DFT results

Formula; Space group; System; Theory; Remark; Activation energy for vacancy-mediated diffusion at equilibrium, referenced to the most stable site [eV]
Zr (zirconium); P6_3/mmc; Be solute; optB86b-vdW on r²SCAN geometries; the same calculation in r2SCAN missed its lab check on differences between solutes; 3.09
Hf; P63/mmc; dissolved Ta; DFT (r2SCAN); this method missed its lab check on differences between solutes; 3.53
Al (aluminum); Fm-3m; W solute; PBEsol on r²SCAN geometries; the same calculation in r2SCAN missed its lab check on differences between solutes; 3.15
Rh (rhodium); Fm-3m; Y solute; DFT (r2SCAN); this method missed its lab check on differences between solutes; 3.14
W; Pm-3n; dissolved Sb; PBEsol on r²SCAN geometries; the same calculation in r2SCAN missed its lab check on differences between solutes; 6.09